Calculated properties

DD-PBE0 on HSE06 geometries predicts that substitutional iron on the silicon site in α-quartz SiO2 (charge -1, spin 5/2, about C2 symmetry, nucleus: O with 2 Si at 1.61 to 1.63 Å, 4.31 Å from the atom with the most spin, mean of 2 alike) has a ¹⁷O A_iso of -0.30 MHz, an A_dip(¹⁷O) (A∥ = A_iso + 2A_dip) of -0.23 MHz, a nuclear quadrupole coupling constant of ¹⁷O of -5.16 MHz and a Voronoi atomic spin population ρ of 0.004 electrons.